Calculations on the reaction Hf(NEtMe)4 → Hf(NEtMe)3* + NEtMe* (Hf(NEtMe)4 = tetrakis(ethylmethylamido)hafnium) at a full inhibitor layer of butylphosphonic acid (bound by BuPO3H2 → PC4H10O3* + ½ H2; 5.7 per nm²) on pristine Ru(0001) (1.57 nm² slab cell, gas phase at 10 Pa) with transition-state theory on rev-vdW-DF2//r2SCAN+rVV10 (remark: not checked against measurements; a surface atom is drawn up, over an unknown barrier; from a constrained structure, not a true saddle; the reference layer relaxed to a lower form; the top may be a constrained point on the way into the layer; with estimated vibrations) yield a log k (base 10, k in s⁻¹) for the surface reaction from the adsorbed state at 250 °C of -57.3.

With transition-state theory on ωB97M-V//r2SCAN+rVV10, we obtain for the reaction benzotriazole → C6H4N3* + H* (by N-H scission, opening one of the surface's Si-O bonds) on methylated amorphous SiO2 (a model of SiOCH), with 2.8 Si-CH3 and 1.4 OH per nm² (1.45 nm² cell, gas at 10 Pa) (remark: r2SCAN+rVV10 missed its lab check on sticking probabilities; one patch of a glass that a learned potential made; the slab may have a lower form; with estimated vibrations) a log k (base 10, k in s⁻¹) for the surface reaction from the adsorbed state at 250 °C of -6.9.

Calculations on the reaction MoCp2H2 → C10H11Mo* + H* (by C-H scission, with further changes of bonds; MoCp2H2 = bis(cyclopentadienyl)dihydridomolybdenum) on bare C54-phase TiSi₂(001) (1.57 nm² slab cell, gas phase at 10 Pa) with transition-state theory on optB88-vdW//r2SCAN+rVV10 (remark: r2SCAN+rVV10 missed its lab check on sticking probabilities; a higher saddle may lie on the way; the adsorbed molecule has a nearly broken bond; the slab has a lower form; with estimated vibrations) yield a log k (base 10, k in s⁻¹) for the surface reaction from the adsorbed state at 250 °C of 10.3.

With transition-state theory on rev-vdW-DF2//r2SCAN+rVV10, we obtain for the reaction N-H* + MoOF4 → N-MoOF3* + HF on beta-Si₃N₄ (0001) with 6.0 OH and 6.0 NH groups per nm² (1.50 nm² slab cell, gas phase at 10 Pa) (remark: this method missed its lab check on sticking probabilities; a lower path may exist; includes a surface proton's move; the slab has a lower form; with estimated vibrations) a log k (base 10, k in s⁻¹) for the surface reaction from the adsorbed state at 250 °C of -9.2.

With transition-state theory on rev-vdW-DF2//r2SCAN+rVV10, we obtain for the reaction Mo(MeCp)(CO)2(NO) → Mo(CO)2(NO)* + MeCp* (Mo(MeCp)(CO)2(NO) = dicarbonyl(methylcyclopentadienyl)(nitrosyl)molybdenum) on Cu₂O(100) with a bridging OH density of 5.6 nm⁻², as a model of the native oxide on Cu (1.43 nm² slab cell, gas phase at 10 Pa) (remark: this method missed its lab check on sticking probabilities; with estimated vibrations) a log k (base 10, k in s⁻¹) for the surface reaction from the adsorbed state at 250 °C of -5.4.

Calculations on the reaction [C4H9S]* + Hf(MeCp)2Me(OMe) → Me* + [C4H9S]Hf(MeCp)2(OMe) (Hf(MeCp)2Me(OMe) = methoxo(methyl)bis(methylcyclopentadienyl)hafnium) at a full inhibitor layer of butanethiol (bound by BuSH + OH* → C4H9S* + H2O; 3.3 per nm²), less one molecule per cell, on amorphous HfO2 with 6.7 OH per nm² (1.19 nm² cell, gas at 10 Pa) with transition-state theory on optB88-vdW//r2SCAN+rVV10 (remark: not checked against measurements; one patch of a glass that a learned potential made; with estimated vibrations) yield a log k (base 10, k in s⁻¹) for the surface reaction from the adsorbed state at 250 °C of -3.8.

Calculations on the reaction [CH3S]* + MoO2Cl2 → Cl* + [CH3S]MoO2Cl at a full inhibitor layer of methanethiol (bound by MeSH → CH3S* + ½ H2; 7.8 per nm²) on pristine Mo(110) (1.54 nm² slab cell, gas phase at 10 Pa) with transition-state theory on optB88-vdW//r2SCAN+rVV10 (remark: not checked against measurements; an unconfirmed saddle; the adsorbed precursor is ionized, so this holds only at about one per cell; with estimated vibrations) yield a log k (base 10, k in s⁻¹) for the surface reaction from the adsorbed state at 400 °C of -2.6.

Calculations on the reaction Mo(NMe2)4 → Mo(NMe2)3* + NMe2* (opening one of the surface's Si-Si bonds; Mo(NMe2)4 = tetrakis(dimethylamido)molybdenum) on H/Si(100)-(2×1) at one H per dimer atom (1.18 nm² slab cell, gas phase at 10 Pa) with transition-state theory on rev-vdW-DF2//r2SCAN+rVV10 (remark: this method missed its lab check on sticking probabilities; a higher saddle may lie on the way; a structure isn't fully relaxed; an electron probably moves on adsorption; an unconfirmed saddle; with estimated vibrations) yield a log k (base 10, k in s⁻¹) for the surface reaction from the adsorbed state at 250 °C of 3.1.

Calculations on the reaction O-[C4H12NSi]* + MoO2Cl2 → O-MoO2Cl* + [C4H12NSi]Cl at a full inhibitor layer of bis(dimethylamino)dimethylsilane (bound by SiMe2(NMe2)2 + H* → SiC4H12N* + C2H7N; 3.1 per nm²), less one molecule per cell, on a-Ta₂O₅ with an OH site density of 4.7 sites/nm² (1.27 nm² slab cell, gas phase at 10 Pa) with transition-state theory on optB88-vdW//r2SCAN+rVV10 (remark: not checked against measurements; one patch of a glass that a learned potential made; the slab has a lower form; with estimated vibrations) yield a log k (base 10, k in s⁻¹) for the surface reaction from the adsorbed state at 400 °C of 1.0.

With transition-state theory on optB88-vdW//r2SCAN+rVV10, we obtain for the reaction HfCl4 → HfCl3* + Cl* at a full inhibitor layer of 1,2-ethanedithiol (bound by ethanedithiol → C2H4* + 2 S* + H2; 2.0 per nm²) on pristine W(110) (1.48 nm² slab cell, gas phase at 10 Pa) (remark: not checked against measurements; an unconfirmed saddle; the inhibitors move aside, over an unknown barrier; with estimated vibrations) a log k (base 10, k in s⁻¹) for the surface reaction from the adsorbed state at 250 °C of 10.6.

With transition-state theory on optB88-vdW//r2SCAN+rVV10, we obtain for the reaction RuCp2 → C10H9Ru* + H* (by C-H scission, with the H going to the surface's N; RuCp2 = bis(cyclopentadienyl)ruthenium) at a full inhibitor layer of 3-hexyne (bound by hexyne → C6H9* + ½ H2; 2.8 per nm²), less one molecule per cell, on TiN(100) (clean surface) (1.78 nm² slab cell, gas phase at 10 Pa) (remark: not checked against measurements; with estimated vibrations) a log k (base 10, k in s⁻¹) for the surface reaction from the adsorbed state at 250 °C of -0.1.

With transition-state theory on rev-vdW-DF2//r2SCAN+rVV10, we obtain for the reaction [C5H7O2]* + Hf(NMe2)4 → NMe2* + [C5H7O2]Hf(NMe2)3* (Hf(NMe2)4 = tetrakis(dimethylamido)hafnium) at a full inhibitor layer of acetylacetone (enol) (bound by Hacac + OH* → C5H7O2* + H2O; 3.6 per nm²) on a-Al₂O₃ with an OH site density of 7.2 sites/nm² (1.11 nm² slab cell, gas phase at 10 Pa) (remark: not checked against measurements; a higher saddle may lie on the way; from a constrained structure, not a true saddle; one patch of a glass that a learned potential made; the slab has a lower form; with estimated vibrations) a log k (base 10, k in s⁻¹) for the surface reaction from the adsorbed state at 250 °C of -3.0.

With transition-state theory on rev-vdW-DF2//r2SCAN+rVV10, we obtain for the reaction O-H* + Ru(EtCp)2 → O-Ru(EtCp)* + EtCpH (Ru(EtCp)2 = bis(ethylcyclopentadienyl)ruthenium) at a full inhibitor layer of aniline (bound by aniline + OH* → C6H6N* + H2O; 3.6 per nm²), less one molecule per cell, on wurtzite CoO(0001) with 5.7 bridging OH per nm² (a model of cobalt's native oxide) (1.40 nm² cell, gas at 10 Pa) (remark: not checked against measurements; the reference layer relaxed to a lower form; this method nearly closes the oxide's gap; with estimated vibrations) a log k (base 10, k in s⁻¹) for the surface reaction from the adsorbed state at 250 °C of -17.1.

Calculations on the reaction Ru(EtCp)2 → Ru(EtCp)* + EtCp* (Ru(EtCp)2 = bis(ethylcyclopentadienyl)ruthenium) on hydroxylated monoclinic ZrO2(-111), with 4.5 bridging OH per nm² (1.33 nm² cell, gas at 10 Pa) with transition-state theory on optB88-vdW//r2SCAN+rVV10 (remark: r2SCAN+rVV10 missed its lab check on sticking probabilities; the saddle may be that of another motion; with estimated vibrations) yield a log k (base 10, k in s⁻¹) for the surface reaction from the adsorbed state at 250 °C of -9.7.

Calculations on the reaction Ru(EtCp)2 → Ru(EtCp)* + EtCp* (Ru(EtCp)2 = bis(ethylcyclopentadienyl)ruthenium) at a full inhibitor layer of iodoethane (bound by EtI → C2H5* + I*; 2.7 per nm²) on pristine Cu(111) (1.48 nm² slab cell, gas phase at 10 Pa) with transition-state theory on rev-vdW-DF2//r2SCAN+rVV10 (remark: not checked against measurements; a surface atom is drawn up, over an unknown barrier; from a constrained structure, not a true saddle; with estimated vibrations) yield a log k (base 10, k in s⁻¹) for the surface reaction from the adsorbed state at 250 °C of -15.6.

With transition-state theory on optB88-vdW//r2SCAN+rVV10, we obtain for the reaction O-H* + HfCl4 → O-HfCl3* + HCl at a full inhibitor layer of butylphosphonic acid (bound by BuPO3H2 + OH* → PC4H10O3* + H2O; 3.4 per nm²), less one molecule per cell, on amorphous TiO2 with 4.1 OH per nm² (1.46 nm² cell, gas at 10 Pa) (remark: not checked against measurements; from a constrained structure, not a true saddle; one patch of a glass that a learned potential made; the products lie above the transition state; the reference layer relaxed to a lower form; with estimated vibrations) a log k (base 10, k in s⁻¹) for the surface reaction from the adsorbed state at 250 °C of -5.1.